DFT results

We ran r2SCAN on HSE06 geometries on C on O's site next to Ta on Zr's site in monoclinic ZrO2 (P21/c) (charge 0, spin 1/2, on the O site with 4 Zr at a mean 2.21 Å, about C1 symmetry, nucleus: Zr with 6 O at 2.04 to 2.29 Å and 1 C at 2.35 Å, 2.35 Å from the atom with the most spin) (remark: not checked against measurements; this charge is never the stable one) and found that its quadrupole interaction constant eQV_zz/h for zirconium-91 is -20.0 MHz. When La_Hf-C_O in ordered Hf0.5Zr0.5O2 (Pc) (polar orthorhombic phase, Hf and Zr in alternate (001) planes, charge 0, spin 1/2, on the O site with 2 Hf and 2 Zr at a mean 2.19 Å, about C1 symmetry, nucleus: Zr with 6 O at 2.05 to 2.18 Å and 1 C at 2.59 Å, 2.59 Å from the atom with the most spin) is calculated with DD-PBE0 on HSE06 geometries (remark: this charge is never the stable one), the quadrupole interaction constant eQV_zz/h for zirconium-91 is -26.7 MHz and the spin-up minus spin-down electron count in the atom's Voronoi cell is 0.076 electrons.